Computed values

formula & space group & system & functional & remark & substitution energy E$_{sub}$ [eV] \\
\hline
monoclinic Cu4 Ga3 In1 O8 & P2/m & $\mathrm{Al_{Ga}}$ (site 1 of 3), 1 of 6 replaced & rev-vdW-DF2 & doubtful: it includes the strain energy of another functional's geometry & -2.94 \\
cubic rhenium trioxide & - & $\mathrm{Ta_{Re}}$, 1 of 8 replaced & RPBE & doubtful & -3.49 \\
orthorhombic scandium tantalate & Pnc2 & $\mathrm{La_{Sc}}$, 1 of 4 replaced & PET-OMAD-S (machine-learned potential) & - & 3.04 \\
trigonal S1 Se1 Ti1 & P$\bar{3}$m1 & $\mathrm{Cl_{S}}$, 1 of 8 replaced & PET-MAD-S 1.6 (machine-learned potential) & doubtful: it includes the strain energy of another functional's geometry & -0.78 \\
orthorhombic Mg1 Te3 Zn2 & Imm2 & $\mathrm{Al_{Zn}}$, 1 of 10 replaced & AM05 & doubtful: it includes the strain energy of another functional's geometry & 1.18 \\
rhombohedral Ge1 S4 Sb2 & R3m & $\mathrm{I_{S}}$ (site 3 of 4), 1 of 16 replaced & DFT (LDA) & doubtful: it includes the strain energy of another functional's geometry & 1.09 \\
tetragonal ordered Hf$_{0.5}$Ti$_{0.5}$N & P4/mmm & $\mathrm{O_{N}}$ (next to 4 Hf and 2 Ti), 1 of 16 replaced & SevenNet-l3i5 (machine-learned potential) & - & -1.19 \\
Al2Cu & Immm & B substituting for Al, 1 in 18 & PET-MAD-S 1.6 (machine-learned potential) & doubtful: it relaxed to a cell whose proportions differ from the given one's by over 8% & 1.51 \\
HgZnSeTe & Pmm2 & Br substituting for Te, 1 in 8 & DFT (LDA) & doubtful: it includes the strain energy of another functional's geometry & -0.19 \\
tetragonal diiron silicide & I4/mmm & $\mathrm{Ge_{Si}}$, 1 of 9 replaced & DFT-PBEsol & - & 1.21 \\
orthorhombic Ge1 Si5 & Pmma & $\mathrm{P_{Si}}$ (site 2 of 5), 1 of 40 replaced & DFT-PBEsol & - & 0.20 \\
trigonal C1 Hf2 N2 Ti1 & P3m1 & $\mathrm{Cl_{C}}$, 1 of 4 replaced & DFT (r2SCAN) & doubtful & 2.41 \\